DFT results

| crystal | symmetry | case | theory | result |
|---|---|---|---|---|
| ZrVC2 | R-3m | - | DFT-PBEsol | ΔE_f -0.6 eV per atom |
| niccolite (NiAs) | - | +1.5% strain along [0001], no Poisson relaxation | DFT-PBEsol | density of electronic states g(E) within roughly 0.2 eV on either side of the Fermi level 0.547 states/eV per atom; average v_F 5.845 10⁵ m/s; direction-averaged Drude plasma frequency 6.527 eV; in-plane Drude plasma frequency 6.487 eV; Drude plasma frequency for light polarized along c 6.604 eV; ρ × λ (directional average) 8.235 10⁻¹⁶ Ω m² |